Calculated properties

r²SCAN gives a monoclinic CuLaSTe(11-1) slab [P2$_1$/c, monoclinic] (top layer Te, then Cu, from the bulk band edges) a conduction band minimum below the vacuum level of 4.05 eV. r2SCAN+U+rVV10 gives MnSn2F6 [P-3m1] an electron affinity of the monolayer of 1.50 eV, a M$_{tot}$ (monolayer) of 5 μB per formula unit, a single-layer thickness (outermost atoms, center to center) of 4.81 angstrom, a layer strain upon isolation from the bulk of -3.1 %, a stacking period per layer in the parent crystal of 4.38 angstrom and a distance of closest approach between atoms of different layers of 2.83 angstrom. r2SCAN+U gives a rhombohedral F$_6$FeGa(11-20) slab [R-3, rhombohedral] (top layer 2 F, then F) a γ$_{surf}$ of 0.80 J m⁻². r²SCAN predicts that a full-Heusler GeMnPd$_2$(100) slab (top layer MnGe, then 2 Pd) has a WF of 3.86 eV. HSE06 predicts that a triclinic C$_7$H$_9$Cl$_4$Hg$_2$NO(010) slab [P-1, triclinic] (top layer Hg, then Cl, from the bulk band edges) has a conduction band minimum below the vacuum level of 3.78 eV. r²SCAN gives carbon replacing aluminum next to hafnium replacing aluminum in α-Al$_2$O$_3$ a binding energy of the complex for C$_\text{Al}^{+1}$ + Hf$_\text{Al}^{+1}$ ⇌ (C$_\text{Al}$–Hf$_\text{Al}$)$^{+2}$ (positive means attraction) of 0.71 eV. r2SCAN+rVV10 with HSE06 band edges predicts that the fluorine vacancy in monoclinic BiCa$_2$F [P2$_1$/c, monoclinic] has a charge-state transition level (+1/0) referenced to the VBM of 0.51 eV and a donor ionization energy (+1/0) of 1.05 eV. r2SCAN+rVV10 with HSE06 band edges gives nitrogen replacing oxygen in triclinic C$_{19}$H$_{13}$BrO$_3$S [P-1, triclinic] (site 2i at 0.28 0.72 0.01) an acceptor ionization energy (0/−1) of 1.49 eV and a charge-state transition level (0/−1) under the CBM of 2.03 eV. HSE06 gives selenium on the phosphorus site in rhombohedral CdIn$_4$P$_4$Se [R3m, rhombohedral] (site 3a at 0 0 0.05) (remark: further charges may be stable) a charge-state transition level (+1/0) referenced to the VBM of 1.25 eV and a donor ionization energy (+1/0) of 0.00 eV. HSE06 gives a configurationally random alloy of Nb$_{0.5}$V$_{1.5}$O$_5$ [C2/c, monoclinic] a bandgap calculated with spin–orbit coupling (SOC) of 2.94 eV, a theoretical E$_g$^dir of 3.15 eV and a theoretical band gap bowing parameter of 0.40 eV. r²SCAN gives the (10-11) surface of PrNi5 [P6/mmm] (ending in half a plane of Ni over Ni and Ni and, on the other side, ending in half a plane of Ni over PrNi2) a γ$_{avg}$ of 2.01 J m⁻² and a mean tensile surface stress averaged over in-plane directions of 1.6 N/m. DD-RSH-CAM gives lithium replacing magnesium in triclinic B$_2$Mg$_2$O$_5$ (site 2i at 0.27 0.63 0.9) (remark: further charges may be stable) an acceptor ionization energy (0/−1) of 2.65 eV and a charge-state transition level (0/−1) under the CBM of 7.05 eV.